## Cs₄HBr₂F [P2/m]
r²SCAN + SOC results
valence spin splitting: 0.00 meV
valence spin splitting coefficient α: 0.00 eV Å
conduction spin splitting: 0.00 meV
conduction spin splitting coefficient α: 0.00 eV Å

## Ra₃Rh₂H₁₂ [P3̄m1]
r2SCAN results
formation energy: -0.56 eV per atom

## TlBiMn₂O₆ [R3]
r²SCAN+U results
other spins edge below the valence band top: 1.15 eV
other spins edge above the conduction band bottom: 0.03 eV

## Ca₂IrPtN [P4/mmm]
r2SCAN results
electrons per atom (filled shells, Ir 5d): 7.7
band centre from the Fermi level (filled shells, Ir 5d): -2.85 eV
electrons per atom (filled shells, Pt 5d): 9.5
band centre from the Fermi level (filled shells, Pt 5d): -1.94 eV
electrons per atom (filled shells, N 2p): 4.3
band centre from the Fermi level (filled shells, N 2p): -5.28 eV